Computed values

Within r2SCAN+rVV10, NbRb2Cl6 (space group I4/mmm) is found to have an electron effective mass of 2.00 electron masses.